HSE06 ΔSCF on r2SCAN geometries predicts that an interstitial Ti atom in monoclinic hafnium(IV) oxide (charge +4, atom: Hf with 7 O at 1.96 to 2.38 Å and 1 Ti at 2.62 Å, 2.6 Å from the defect) (remark: such values missed their lab check, which had only other elements; the frozen core may make Hf's shifts 10 to 20% too large) has a ΔBE(Hf 4f) vs. defect-free bulk of 1.00 eV. PBEsol ΔSCF on r2SCAN geometries gives an interstitial N atom in hafnium zirconate [Pc] (polar orthorhombic phase, Hf and Zr in alternate (001) planes, charge +1, atom: Hf with 6 O at 2.06 to 2.24 Å and 1 N at 2.17 Å, 2.2 Å from the defect) (remark: such values missed their lab check, which had only other elements; the frozen core may make Hf's shifts 10 to 20% too large) a ΔBE(Hf 4f) vs. defect-free bulk of -0.11 eV. r2SCAN ΔSCF predicts that a Hf-site vacancy in hafnium(IV) silicate [I4$_{1}$/amd] (charge -4, atom: Hf with 8 O at 1.96 to 2.43 Å, 3.5 Å from the defect) (remark: such values missed their lab check, which had only other elements; the frozen core may make Hf's shifts 10 to 20% too large) has a ΔBE(Hf 4f) vs. defect-free bulk of -1.50 eV, a Hf 4f initial-state CLS vs. defect-free bulk of -1.55 eV and a final-state term of the Hf 4f CLS (referenced to the defect-free bulk) of 0.05 eV. r2SCAN ΔSCF on HSE06 geometries gives a Hf atom (bonded to 7 O at 2.04 to 2.28 Å; 2.5 Å from the defect's centre; 1.4 Å into the orthorhombic Hf0.5Zr0.5O2 from the interface) at an O vacancy (charge 0; 0.7 Å into the amorphous SiO2 from the interface) in a stack of interface model of orthorhombic Hf$_{0.5}$Zr$_{0.5}$O$_{2}$(100) on a-SiO$_{2}$ (remark: atoms' shifts narrowly missed their lab check; one small model of the interface; the alloy is an ordered stand-in; atoms move off their sites; the frozen core made Hf's shifts 21% too large in test molecules) a core-level Hf 4f binding-energy shift (relative to the mean line inside the orthorhombic Hf0.5Zr0.5O2 without the defect) of 0.20 eV. LAK ΔSCF on r2SCAN geometries gives a Hf atom (bonded to 8 O at 2.08 to 2.38 Å; 3.2 Å into the monoclinic HfO2(010) from the electrode's outer plane) in a stack of m-phase HfO$_{2}$(010) film between TiN(001) contacts with 7.5 added oxygen atoms per square nanometer (remark: atoms' shifts narrowly missed their lab check; one small model of the interface; the shift's zero is unsure by a few tenths of an eV; the frozen core made Hf's shifts 21% too large in test molecules) a Hf 4f peak shift towards higher binding energy from the average position in monoclinic HfO$_{2}$(010) at 3 to 5.5 Å from the metal surface of 0.26 eV. HSE06 ΔSCF predicts that a Hf atom (bonded to 6 O at 1.93 to 2.79 Å; 2.5 Å from the defect's centre; 1.1 Å into the amorphous HfO2 from the interface) at an O vacancy (charge +2; 1.0 Å into the amorphous Al2O3 from the interface) in a stack of amorphous HfO2 on amorphous Al2O3 (remark: atoms' shifts narrowly missed their lab check; one small model of the interface; includes a wider rearrangement of the stack; the frozen core made Hf's shifts 21% too large in test molecules) has a Hf 4f core-level shift with respect to the mean binding energy in the interior of a-HfO$_{2}$ without the defect of 0.45 eV. PBEsol ΔSCF on HSE06 geometries gives a Hf atom (bonded to 6 O at 1.97 to 2.68 Å; 3.1 Å into the amorphous HfSiO4 from the interface) in a stack of HfSiO$_{4}$ layer on the (001) surface of silicon (remark: atoms' shifts narrowly missed their lab check; one small model of the interface; the frozen core made Hf's shifts 21% too large in test molecules) a ΔBE(Hf 4f) vs. the amorphous HfSiO$_{4}$ interior mean of -0.51 eV, an initial-state Hf 4f core-level shift with respect to the average line position inside the a-HfSiO$_{4}$ of -0.31 eV and a final-state contribution to the Hf 4f core-level shift relative to the mean line inside the amorphous HfSiO$_{4}$ of -0.20 eV. LAK ΔSCF on r2SCAN geometries gives a Hf atom (bonded to 6 O at 2.04 to 2.32 Å and 1 Pt at 3.44 Å; 3.3 Å into the amorphous HfO2 from the electrode's outer plane) in a stack of amorphous HfO2 between Pt(111) electrodes (remark: atoms' shifts narrowly missed their lab check; one small model of the interface; the stack has a lower, rebuilt form; the shift's zero is unsure by a few tenths of an eV; the frozen core made Hf's shifts 21% too large in test molecules) a Hf 4f CLS vs. mean BE in a-HfO$_{2}$ at 3–5.5 Å from the metal of 0.06 eV. LAK ΔSCF on r2SCAN geometries predicts that a Hf atom (bonded to 4 O at 1.95 to 2.21 Å and 2 W at 2.87 to 3.38 Å; 2.7 Å into the amorphous HfO2 from the electrode's outer plane) in a stack of W(110)/a-HfO$_{2}$/W(110) (remark: atoms' shifts narrowly missed their lab check; one small model of the interface; the stack has a lower, rebuilt form; a final state screened by an electron from the metal, up to 1 eV under the poorly screened one; the shift's zero is unsure by a few tenths of an eV; the frozen core made Hf's shifts 21% too large in test molecules) has a Hf 4f CLS vs. mean BE in a-HfO$_{2}$ at 3–5.5 Å from the metal of -1.24 eV. PBEsol ΔSCF on HSE06 geometries gives a Hf atom (bonded to 7 O at 2.05 to 2.25 Å; 5.9 Å into the amorphous HfO2 from the interface) in a stack of HfO$_{2}$ layer on the (001) surface of silicon (remark: atoms' shifts narrowly missed their lab check; one small model of the interface; a final state kept from drawing electrons into an empty level; the frozen core made Hf's shifts 21% too large in test molecules) a ΔBE(Hf 4f) vs. the amorphous HfO$_{2}$ interior mean of 0.07 eV, an initial-state Hf 4f core-level shift with respect to the average line position inside the a-HfO$_{2}$ of 0.06 eV and a final-state contribution to the Hf 4f core-level shift relative to the mean line inside the amorphous HfO$_{2}$ of 0.01 eV. PBEsol ΔSCF on HSE06 geometries predicts that a Hf atom (bonded to 7 O at 2.03 to 2.28 Å; 0.2 Å into the amorphous HfO2 from the interface) in a stack of amorphous HfO2 on amorphous InGa3Zn2O8 (remark: atoms' shifts narrowly missed their lab check; one small model of the interface; the frozen core made Hf's shifts 21% too large in test molecules) has a ΔBE(Hf 4f) vs. the amorphous HfO$_{2}$ interior mean of -0.47 eV, an initial-state Hf 4f core-level shift with respect to the average line position inside the a-HfO$_{2}$ of -0.49 eV and a final-state contribution to the Hf 4f core-level shift relative to the mean line inside the amorphous HfO$_{2}$ of 0.02 eV. PBEsol ΔSCF on HSE06 geometries predicts that a Hf atom (bonded to 6 O at 2.02 to 2.43 Å and 1 F at 2.09 Å; bonded to the added F; 0.7 Å into the amorphous HfO2 from the interface) at an O vacancy with added 2 F (charge 0; 0.8 Å into the amorphous In2O3 from the interface) in a stack of amorphous In$_{2}$O$_{3}$ capped with amorphous HfO$_{2}$ (remark: atoms' shifts narrowly missed their lab check; one small model of the interface; the frozen core made Hf's shifts 21% too large in test molecules) has a change in the same atom's Hf 4f binding energy on introducing the defect of 0.22 eV, a contribution of initial-state effects to the hafnium 4f XPS shift compared with the same atom without the defect of 0.21 eV and a final-state component of the Hf 4f CLS vs. the same atom in the defect-free cell of 0.01 eV. HSE06 ΔSCF predicts that a Hf atom (bonded to 5 O at 1.96 to 2.24 Å; 2.1 Å from the defect's centre; 0.6 Å into the amorphous HfO2 from the interface) at an O vacancy with added NH (charge +4; 0.4 Å into the amorphous InGaZn4O7 from the interface) in a stack of amorphous InGaZn$_{4}$O$_{7}$ capped with amorphous HfO$_{2}$ (remark: atoms' shifts narrowly missed their lab check; one small model of the interface; includes a wider rearrangement of the stack; atoms move off their sites; the passivant doesn't stay bonded at the defect; the frozen core made Hf's shifts 21% too large in test molecules) has a Hf 4f core-level shift with respect to the mean binding energy in the interior of a-HfO$_{2}$ without the defect of 0.49 eV. r2SCAN ΔSCF on HSE06 geometries predicts that a Hf atom (bonded to 6 O at 1.97 to 2.55 Å; 1.9 Å into the amorphous HfO2 from the interface) in a stack of HfO$_{2}$ on the Ga-terminated GaAs(001) surface (remark: atoms' shifts narrowly missed their lab check; one small model of the interface; the frozen core made Hf's shifts 21% too large in test molecules) has a ΔBE(Hf 4f) vs. the amorphous HfO$_{2}$ interior mean of 0.11 eV.